Calculated properties

GGA-PBEsol gives Zr<sub>2</sub>CN (space group R-3m) an electronic DOS in a window of about ±0.2 eV centered on the Fermi energy of 0.253 states/eV per atom and a mean Fermi velocity ⟨v<sub>F</sub>⟩ of 8.262 10⁵ m/s.
HSE06@PBE predicts that In<sub>2</sub>GaAlS<sub>6</sub> (space group P-6m2) has a calculated E<sub>g</sub>^dir of 1.312 eV.
PBE+D3(BJ) gives ScB<sub>2</sub>As<sub>3</sub> (space group P-3m1) (under 4.5 GPa) a D<sub>calc</sub> of 5.441 g/cm³, a mean nearest-neighbor separation of 2.189 Å and an average distance from the Sc site to its first coordination shell of 2.620 Å.
GGA-PBE predicts that CrSb (space group F-43m) (under 10 GPa) has a magnetic moment of 1.50 μB per atom.
GGA-PBE predicts that Pt<sub>6</sub>InBi (space group P4/mmm) has a formation energy from the elements of -0.20 eV per atom.
GGA-PBEsol gives TaSiC<sub>2</sub> (space group P3m1) (12% unlike-species pairs, P3m1 ordering) an average volume per atom of 12.1 Å³/atom.
GGA-PBEsol predicts that Sc<sub>3</sub>Ga<sub>2</sub>N<sub>5</sub> (space group I4/mmm) (lattice fixed to that of Sc<sub>3</sub>In<sub>2</sub>N<sub>5</sub>) has a mean nearest-neighbor separation of 2.241 Å and a mean bond length between the Ga site and its 6 nearest neighbours of 2.267 Å.
In experiments on MgO (NaCl type, Fm-3m), the band gap is 8.0 eV. HSE03 predicts that h-MgO (space group P6<sub>3</sub>/mmc) has a calculated E<sub>g</sub>^dir of 4.730 eV.